## CaNiCuP2 (space group P4/nmm, tetragonal)
r²SCAN results
phonon-limited resistivity at 300 K along the best direction in r2SCAN: 24.11 μΩ cm
ratio of the highest to the lowest resistivity by direction in r2SCAN: 2.19
phonon-limited resistivity at 77 K by Ziman's formula in r2SCAN: 4.33 μΩ cm
rise of the phonon-limited resistivity with temperature at 300 K in r2SCAN: 0.372 % per K
Drude lifetime of the electrons at 300 K in r2SCAN: 14.2 fs
plasma energy in r2SCAN: 3.41 eV

## W-phase YMgZn2
r²SCAN results
phonon-limited resistivity at 300 K along the best direction in r2SCAN: 11.37 μΩ cm
ratio of the highest to the lowest resistivity by direction in r2SCAN: 1.00
phonon-limited resistivity at 77 K by Ziman's formula in r2SCAN: 2.02 μΩ cm
rise of the phonon-limited resistivity with temperature at 300 K in r2SCAN: 0.355 % per K
Drude lifetime of the electrons at 300 K: 13.5 fs
plasma energy in r2SCAN: 5.65 eV

## ScCoAlSi (space group Cmc21, orthorhombic)
r²SCAN results
phonon-limited resistivity at 300 K along the best direction in r2SCAN: 14.77 μΩ cm
ratio of the highest to the lowest resistivity by direction in r2SCAN: 2.60
phonon-limited resistivity at 77 K by Ziman's formula in r2SCAN: 2.58 μΩ cm
rise of the phonon-limited resistivity with temperature at 300 K in r2SCAN: 0.390 % per K
Drude lifetime of the electrons at 300 K in r2SCAN: 14.0 fs
plasma energy in r2SCAN: 3.76 eV

## La2CoIrB2 (space group P21, monoclinic)
r²SCAN results
phonon-limited resistivity at 300 K along the best direction in r2SCAN: 76.76 μΩ cm
ratio of the highest to the lowest resistivity by direction in r2SCAN: 2.24
phonon-limited resistivity at 77 K by Ziman's formula in r2SCAN: 16.23 μΩ cm
rise of the phonon-limited resistivity with temperature at 300 K: 0.395 % per K
Drude lifetime of the electrons at 300 K in r2SCAN: 20.6 fs
plasma energy in r2SCAN: 1.53 eV

## LiCuSi (space group P63/mmc, hexagonal)
r²SCAN results
phonon-limited resistivity at 300 K along the best direction in r2SCAN: 15.58 μΩ cm
ratio of the highest to the lowest resistivity by direction in r2SCAN: 1.11
phonon-limited resistivity at 77 K by Ziman's formula in r2SCAN: 3.15 μΩ cm
rise of the phonon-limited resistivity with temperature at 300 K in r2SCAN: 0.357 % per K
Drude lifetime of the electrons at 300 K in r2SCAN: 6.3 fs
plasma energy in r2SCAN: 6.83 eV

## Ca2ReC2 (space group Pnma)
r²SCAN results
phonon-limited resistivity at 300 K along the best direction in r2SCAN: 17.03 μΩ cm
ratio of the highest to the lowest resistivity by direction in r2SCAN: 111.95
phonon-limited resistivity at 77 K by Ziman's formula in r2SCAN: 6.02 μΩ cm
rise of the phonon-limited resistivity with temperature at 300 K in r2SCAN: 0.422 % per K
Drude lifetime of the electrons at 300 K in r2SCAN: 42.7 fs
plasma energy in r2SCAN: 1.51 eV

## LiZr3N4 (space group Pm-3m, cubic)
r²SCAN results
phonon-limited resistivity at 300 K along the best direction in r2SCAN: 20.62 μΩ cm
ratio of the highest to the lowest resistivity by direction in r2SCAN: 1.00
phonon-limited resistivity at 77 K by Ziman's formula in r2SCAN: 1.28 μΩ cm
rise of the phonon-limited resistivity with temperature at 300 K: 0.478 % per K
Drude lifetime of the electrons at 300 K in r2SCAN: 9.3 fs
plasma energy in r2SCAN: 5.06 eV

## TiV3B4 (space group Pmm2, orthorhombic)
r²SCAN results
phonon-limited resistivity at 300 K along the best direction in r2SCAN: 10.99 μΩ cm
ratio of the highest to the lowest resistivity by direction in r2SCAN: 1.96
phonon-limited resistivity at 77 K by Ziman's formula in r2SCAN: 0.56 μΩ cm
rise of the phonon-limited resistivity with temperature at 300 K in r2SCAN: 0.497 % per K
Drude lifetime of the electrons at 300 K in r2SCAN: 26.2 fs
plasma energy in r2SCAN: 3.48 eV

## ScMgAu2 (space group P4/mmm, tetragonal)
r²SCAN results
phonon-limited resistivity at 300 K along the best direction in r2SCAN: 12.05 μΩ cm
ratio of the highest to the lowest resistivity by direction in r2SCAN: 1.24
phonon-limited resistivity at 77 K by Ziman's formula in r2SCAN: 2.94 μΩ cm
rise of the phonon-limited resistivity with temperature at 300 K in r2SCAN: 0.346 % per K
Drude lifetime of the electrons at 300 K in r2SCAN: 8.4 fs
plasma energy in r2SCAN: 6.48 eV

## Zr5BC4 (space group I4/m)
r²SCAN results
phonon-limited resistivity at 300 K along the best direction in r2SCAN: 10.55 μΩ cm
ratio of the highest to the lowest resistivity by direction in r2SCAN: 1.14
phonon-limited resistivity at 77 K by Ziman's formula in r2SCAN: 0.61 μΩ cm
rise of the phonon-limited resistivity with temperature at 300 K: 0.504 % per K
Drude lifetime of the electrons at 300 K in r2SCAN: 22.6 fs
plasma energy in r2SCAN: 4.33 eV

## SrCo2Al9 (space group P6/mmm, hexagonal)
r²SCAN results
phonon-limited resistivity at 300 K along the best direction in r2SCAN: 8.05 μΩ cm
ratio of the highest to the lowest resistivity by direction in r2SCAN: 2.02
phonon-limited resistivity at 77 K by Ziman's formula in r2SCAN: 1.31 μΩ cm
rise of the phonon-limited resistivity with temperature at 300 K in r2SCAN: 0.398 % per K
Drude lifetime of the electrons at 300 K in r2SCAN: 36.3 fs
plasma energy in r2SCAN: 3.33 eV

## Ni2Be3Si (space group R-3m, rhombohedral)
r²SCAN results
phonon-limited resistivity at 300 K along the best direction in r2SCAN: 9.59 μΩ cm
ratio of the highest to the lowest resistivity by direction in r2SCAN: 1.82
phonon-limited resistivity at 77 K by Ziman's formula in r2SCAN: 0.91 μΩ cm
rise of the phonon-limited resistivity with temperature at 300 K: 0.447 % per K
Drude lifetime of the electrons at 300 K in r2SCAN: 13.9 fs
plasma energy in r2SCAN: 5.58 eV